DFT results

With r2SCAN-D4//ωB97X-D3(BJ), we obtain for the gas-phase dissociative electron attachment e⁻ + C2F3Cl → CF2CCl⁻ + F (parent molecule: chlorotrifluoroethylene) (remark: not checked against measurements) a 0 K thermochemical threshold energy of 2.70 eV. With ωB97M-V//ωB97X-D3(BJ), we obtain for the gas-phase dissociative ionization e⁻ + MoCl5(NHMe) → MoCl4(NHMe) + Cl⁺ + 2 e⁻ (remark: not checked against measurements) a 0 K thermochemical threshold energy of 13.98 eV. Calculations on the gas-phase dissociative ionization e⁻ + GePhCl3 → GePhCl2 + Cl⁺ + 2 e⁻ with PBE0-D3(BJ)//ωB97X-D3(BJ) (remark: not checked against measurements) yield a 0 K thermochemical threshold energy of 16.88 eV. Calculations on dissociative electron ionisation of an isolated Ru(O)H$_2$ molecule giving neutral RuH$_2$, O⁺ and 2 outgoing electrons with CCSD(T)//ωB97X-D3(BJ) (remark: not checked against measurements; some of this molecule's thresholds have a large triples correction) yield a 0 K thermochemical threshold energy of 18.64 eV.